We ran MACE-MPA-0 (machine-learned potential) on Nb2MoVO8 [Pm] (remark: doubtful: it relaxed to a cell whose proportions differ from the given one's by over 8%) and found that its mean atomic volume is 12.2 Å^3/atom.
When In2AlAs3 [P3m1] is calculated with SevenNet-l3i5+D3(BJ) (machine-learned potential), the mean atomic volume is 26.6 Å^3/atom.
We ran PBEsol on La2NiZrO6 [P4/mmm] and found that its net spin moment is 0.05 μ_B/atom.
We ran SevenNet-0+D3(BJ) (machine-learned potential) on NaLaS2 [R-3m] and found that its mean atomic volume is 24.5 Å^3/atom.
When zinc-blende AlAs (biaxial ε_∥ = -1.6%, (110) plane) is calculated with r2SCAN, the density ρ is 3.784 g/cc, the mean nearest-neighbour distance is 2.432 Å, the minimum distance from Al to its nearest neighbors is 2.432 Å, the longest center-to-vertex distance in the Al coordination polyhedron is 2.449 Å and the ε_zz (z normal to the (110) plane) is 0.999 %. As measured, unstrained AlAs (zincblende, F-43m) has a density of 3.76 g/cm³ (calculated from lattice parameter).
When AlBNAs [P-6m2] is calculated with r2SCAN+D3(BJ) (remark: without LO-TO splitting), the maximum zone-center phonon frequency (no LO-TO splitting) is 964 cm-1.
We ran PBE on Sr2ZrTiO6 [P4mm] and found that its calculated min. direct gap is 2.312 eV.
When PdNi [R-3m] (biaxial ε_∥ = +1.5%, (0001) plane) is calculated with revTPSS, the net spin moment is 0.51 μ_B/atom.
We ran r2SCAN+rVV10 on ErTlTe2 [R-3m] and found that its net spin moment is 0.73 μ_B/atom.
We ran PBEsol on BiSbO4 [P21/c] (biaxial ε_∥ = -4.5%, (001) plane) and found that its longest center-to-vertex distance in the O coordination polyhedron is 2.057 Å and its ε_zz (z normal to the (001) plane) is 5.754 %.
When Pb4SSe3 [I4/mmm] is calculated with revPBE (remark: doubtful: it includes the strain energy of another functional's geometry), the energy per atom referenced to the P4/mmm atomic arrangement is 0.065 meV atom⁻¹.
When HfZr2TiO8 [Cm] (uniaxial [100] strain of -3.6%) is calculated with LDA, the calculated band-gap energy is 2.73 eV.
We ran HSE06@PBE on Li2BiAsF12 [P-1] (-0.5% uniaxial strain along [001]) and found that its calculated min. direct gap is 4.925 eV.
When GaAlPSb [Pmm2] is calculated with PBE, the frequency of the lowest Γ-point optical mode (negative values denote imaginary frequencies) is 76.02 cm-1.
We ran SevenNet-0 (machine-learned potential) on Fe3CoNi2 [C2/m] and found that its G_H is 49.47 GPa, its VRH-averaged elastic modulus E is 133.3 GPa, its Poisson's ratio (Voigt–Reuss–Hill average) is 0.347, its longitudinal sound velocity v_l (polycrystalline) is 5.018 km s⁻¹, its shear sound speed (polycrystalline) is 2.428 km s⁻¹ and its Debye temperature derived from elastic moduli is 361.6 K.
We ran PBE on RhHgPb4 [I422] (uniaxial [100] strain of -0.75%) and found that its DOS within ~0.2 eV of E_F is 0.592 states/eV per atom, its strain energy per atom is 0.191 meV atom⁻¹ and its axial stress under uniaxial loading (tensile positive) is -0.301 GPa.